Calculated properties

thermal atomic layer deposition of Mo on Mo(321) using Mo(CO)₆, O₂ and H₂, pulsed in that order, doses: 10 Pa for 2 s then 100 Pa for 10 s then 100 Pa for 10 s, with 5 s purges
functional: a mean-field microkinetic model on RPBE//rev-vdW-DF2 (worse than guessing on published processes)
remark: this model missed its lab check; every site acts as a step edge in the model; the model has no sink for the precursor's carbon, so any that stays limits growth; saturation is unsure, as dense layers rebuild the surface; unlimited, CVD-like growth from an endless supply of gas, with solid Mo2C favoured; the outcome rests on a by-product's vapour pressure, which is very unsure
net Mo growth per cycle (300 °C): 22000 atoms/nm²

MoO$_{2}$Cl$_{2}$/SiHCl$_{3}$/H$_{2}$ thermal ALD of MoSi$_{2}$ on Mo/Si-terminated tetragonal MoSi$_{2}$(110), doses: 10 Pa for 2 s then 100 Pa for 10 s then 100 Pa for 10 s, with 5 s purges
functional: a mean-field microkinetic model on r2SCAN+rVV10//rev-vdW-DF2 (worse than guessing on published processes)
remark: this model missed its lab check; some by-products' volatility is assumed; no growth of MoSi2, with solid SiO2 favoured; that may be false, as this functional puts deposition too far uphill
net Mo growth per cycle (100 °C): 0.00 atoms/nm²
net Si growth per cycle (100 °C): 0.00 atoms/nm²
net Mo growth per cycle (200 °C): 0.00 atoms/nm²
net Si growth per cycle (200 °C): 0.00 atoms/nm²

thermal ALD of Mo2N on Mo/N-terminated β-Mo2N(001) from Mo(C6H6)2, then NH3, doses: 10 Pa for 2 s then 100 Pa for 10 s, with 5 s purges
functional: a mean-field microkinetic model on r2SCAN+rVV10//rev-vdW-DF2 (worse than guessing on published processes)
remark: this model missed its lab check; the model lacks some of a nitride's states, so a lack of growth may be false; the model has no sink for the precursor's carbon, so any that stays limits growth; saturation is unsure, as dense layers rebuild the surface; no growth of Mo2N, with solid C favoured; that may be false, as this functional puts deposition too far uphill; the lack of growth may be false, as a ligand can't leave in the model
net Mo growth per cycle (200 °C): 0.00 atoms/nm²
net N growth per cycle (200 °C): 0.00 atoms/nm²
net Mo growth per cycle (300 °C): 0.00 atoms/nm²
net N growth per cycle (300 °C): 0.00 atoms/nm²

thermal ALD process for Mo$_{5}$Si$_{3}$ with MoCl$_{4}$ as the first precursor and Si$_{2}$H$_{6}$ as the second reactant on Si-terminated Mo$_{5}$Si$_{3}$(110), doses: 10 Pa for 2 s then 100 Pa for 10 s, with 5 s purges
functional: a mean-field microkinetic model on r2SCAN+rVV10//rev-vdW-DF2 (worse than guessing on published processes)
remark: this model missed its lab check; some by-products' volatility is assumed; self-limited growth, off the film's composition; the outcome rests on a by-product's vapour pressure, which is very unsure
net Mo growth per cycle (400 °C): 3.8 atoms/nm²
net Si growth per cycle (400 °C): 7.6 atoms/nm²

Mo$_{3}$Si thermal ALD on Mo$_{3}$Si(110), Si-terminated, Mo((CH$_{3}$)$_{3}$CN)2(N(CH$_{3}$)$_{2}$)2 dose followed by Si$_{3}$H$_{8}$ dose, doses: 10 Pa for 2 s then 100 Pa for 10 s, with 5 s purges
functional: a mean-field microkinetic model on rev-vdW-DF2 (worse than guessing on published processes)
remark: this model missed its lab check; growth from the precursor alone may be false; the model has no sink for the precursor's carbon, so any that stays limits growth; saturation is unsure, as dense layers rebuild the surface; unlimited, CVD-like growth from an endless supply of gas, off the film's composition, with solid Si3N4 favoured; the precursor alone deposits more if its residues can form a compound
net Mo growth per cycle (300 °C): 0.85 atoms/nm²
net Si growth per cycle (300 °C): 1.7 atoms/nm²